{"formula": "PtIr2Al6", "sg": "Pmmm, #47", "case": "+1% biaxial strain parallel to (001)", "xc": "r2SCAN", "density of states within about 0.2 eV of the Fermi level [states/eV per atom]": 0.381}
{"formula": "Mn2PtNi5", "sg": "P4/mmm, #123", "xc": "AM05", "density of states within about 0.2 eV of the Fermi level [states/eV per atom]": 1.123, "spin polarisation near the Fermi level [%]": 13.40, "largest spin moment on one atom [μB]": 3.185}
{"formula": "CaGa", "sg": "Cmcm", "xc": "rSCAN", "density of states within about 0.2 eV of the Fermi level [states/eV per atom]": 0.459}
{"formula": "Sr2TiRuO6", "sg": "P4/mmm, #123", "xc": "r2SCAN", "density of states within about 0.2 eV of the Fermi level [states/eV per atom]": 0.376}
{"formula": "rock-salt TiN", "sg": "Fm-3m", "xc": "PBE", "density of states within about 0.2 eV of the Fermi level [states/eV per atom]": 0.427, "mean Fermi velocity [10⁵ m/s]": 6.982}
{"formula": "MnFePdNi5", "sg": "P4/mmm, #123", "case": "+1.6% biaxial strain parallel to (100)", "xc": "PBE", "density of states within about 0.2 eV of the Fermi level [states/eV per atom]": 0.671, "spin polarisation near the Fermi level [%]": -40.40, "largest spin moment on one atom [μB]": 3.471}
{"formula": "PtCuAl2", "sg": "P21, #4", "xc": "PBE", "density of states within about 0.2 eV of the Fermi level [states/eV per atom]": 0.257}
{"formula": "B2 TiAl", "xc": "PBEsol", "density of states within about 0.2 eV of the Fermi level [states/eV per atom]": 1.167, "mean Fermi velocity [10⁵ m/s]": 2.740, "Drude plasma energy (mean over directions) [eV]": 4.326, "resistivity times mean free path, ρλ (mean over directions) [10⁻¹⁶ Ω m²]": 8.260}
{"formula": "Mo2Ru", "sg": "Fm-3m", "xc": "PBE", "density of states within about 0.2 eV of the Fermi level [states/eV per atom]": 1.146, "mean Fermi velocity [10⁵ m/s]": 4.136}
{"formula": "GeSi4C4Sn", "sg": "Imm2, #44", "case": "(001) plane strained biaxially by +2%, remaining dimensions unchanged", "xc": "LDA", "density of states within about 0.2 eV of the Fermi level [states/eV per atom]": 0.098, "mean in-plane stress, positive in tension [GPa]": 6.882}
{"formula": "GeBiInTe4", "sg": "I-4m2, #119", "case": "at 6 GPa", "xc": "PBE", "remark": "doubtful", "density of states within about 0.2 eV of the Fermi level [states/eV per atom]": 0.262}
{"formula": "YPbPS", "sg": "P4/mmm, #123", "xc": "r2SCAN+rVV10", "remark": "doubtful", "density of states within about 0.2 eV of the Fermi level [states/eV per atom]": 0.044}
{"formula": "IrAuRuAl", "sg": "Pmmm", "case": "at 9 GPa", "xc": "PW91", "density of states within about 0.2 eV of the Fermi level [states/eV per atom]": 0.760, "mean Fermi velocity [10⁵ m/s]": 4.157}
{"formula": "MnNi3", "sg": "P-6m2, #187", "xc": "r2SCAN", "density of states within about 0.2 eV of the Fermi level [states/eV per atom]": 0.903, "mean Fermi velocity [10⁵ m/s]": 3.203, "spin polarisation near the Fermi level [%]": -65.56, "largest spin moment on one atom [μB]": 3.541, "observed": "MnNi3 (Pm-3m): ordered moment 3.18 μB (for Mn, ordered alloy, average Mn moment)"}
{"formula": "Ca2Pd2Ge", "sg": "Fdd2, #43", "case": "-0.5% biaxial strain parallel to (100)", "xc": "PBEsol", "remark": "doubtful", "density of states within about 0.2 eV of the Fermi level [states/eV per atom]": 0.310}
{"formula": "TaW3CN3", "sg": "Cm, #8", "xc": "PBEsol", "density of states within about 0.2 eV of the Fermi level [states/eV per atom]": 0.493}